compound	space group	case	functional	result
LuNi₂B₂C	#139	ε = +1.5% along [001], all other strain components zero	SCAN+rVV10	DOS near E_F (about ±0.2 eV) 0.489 states/eV per atom; energy difference ΔE with respect to the unstrained lattice 2.848 meV per atom; σ_uniaxial (tensile > 0) 5.736 GPa
Ru2CuAl3	Cmmm	-	HSE06	calculated bandgap 0.00 eV
PdPt2Pb2	R-3m	-	HSE06	calculated bandgap 0.00 eV
RbMg₄P₂As	#123	-	PBEsol	lowest q = 0 optical phonon frequency ν_opt (minus sign if imaginary) 33.48 cm^-1; average high-frequency dielectric constant 6.973; isotropically averaged refractive index n(λ → ∞) 2.641